Computed values

Compound, Space group, System, Method, Remark, Result
tetragonal Al2 Hf1 Zn1, P4/mmm, -, revTPSS, -, volume 16.1 Å³ per atom
Ti2Pt2SnSi, P-4m2, on the lattice of Ti2Pt2GeSi, HSE12s, -, theoretical smallest direct gap 1.439 eV
Co3Zn, P4/mmm, -, r2SCAN+SOC, -, net moment 1.30 μB per atom
hexagonal Li2 Sr1, P6/mmm, -, SevenNet-0 (machine-learned potential), without LO-TO splitting, top optical phonon 229 cm⁻¹